Simulation summary

## Sc5Cu2Sb (I4/mcm)
r2SCAN meta-GGA results
width of hyperbolic range: 0.00 eV
mean interband ε2 from 800 to 2500 nm: 38

## K2BaSnTe4 (I-42m)
r²SCAN+rVV10 results
electron mass (in the ab plane): 0.44 m_e
electron mass (along c): 0.36 m_e

## triclinic C26H28Cl2CuN4O8 (P-1)
r²SCAN+rVV10 results
formation energy: -0.34 eV per atom

## tetragonal Cu3CoS4 (I-42m)
r2SCAN meta-GGA results
electrons per atom (filled shells, Cu 3d): 9.5
band centre from the Fermi level (filled shells, Cu 3d): -2.62 eV
electrons per atom (filled shells, Co 3d): 7.5
band centre from the Fermi level (filled shells, Co 3d): -2.60 eV
electrons per atom (filled shells, S 3p): 4.8
band centre from the Fermi level (filled shells, S 3p): -3.75 eV

## rhombohedral K2AgFeF6 (R-3)
r²SCAN+U results
formation energy: -2.57 eV per atom

## Y2Cu2Ge3 (Cmcm)
r2SCAN meta-GGA results
reflectance (450 nm): 50 %
reflectance (550 nm): 51 %
reflectance (633 nm): 48 %
reflectance (650 nm): 48 %

## orthorhombic AmMgH4 (Cmc21)
r2SCAN meta-GGA results
nearest neighbours (Mg–H): 1.86 Å
nearest neighbours (Am–H): 2.33 Å

## tetragonal SrAgO2 (P4/mmm)
r2SCAN meta-GGA results
resistivity times mean free path along worst axis: 775 ×10⁻¹⁶ Ω m²

## monoclinic La6Sb2PTe3 (C2/m)
r²SCAN+rVV10 results
band centre from the Fermi level (filled shells, Te 5p): -3.67 eV

## Hf6CoP2 (P-62m)
r2SCAN meta-GGA results
resistivity times mean free path along worst axis: 40.1 ×10⁻¹⁶ Ω m²

## tetragonal Ti5FeRh4 (P4/mmm)
r2SCAN meta-GGA results
nearest neighbours (Ti–Fe): 2.57 Å
nearest neighbours (Ti–Rh): 2.63 Å

## Sr3Rh2Zn (R-3c)
r2SCAN meta-GGA results
reflectance (450 nm): 42 %
reflectance (550 nm): 46 %
reflectance (633 nm): 47 %
reflectance (650 nm): 48 %

## triclinic GaBi (P-1)
r²SCAN+rVV10 results
formation energy: 0.17 eV per atom

## monoclinic Cu2ZrS3 (C2/m)
r2SCAN meta-GGA results
elastic constant (C46): 1.5 GPa

## hexagonal ThCoSn (P-62m)
r2SCAN meta-GGA results
field gradient Vzz (Th): -14.2 ×10²¹ V/m²
field gradient's asymmetry (Th): 0.37
quadrupole coupling size (Th): 1068 MHz
highest NQR line (Th): 313 MHz
field gradient Vzz (Sn): 7.85 ×10²¹ V/m²
field gradient's asymmetry (Sn): 0.40

## triclinic WRh4Pt7 (P-1)
r2SCAN meta-GGA results
resistivity times mean free path along worst axis: 10.0 ×10⁻¹⁶ Ω m²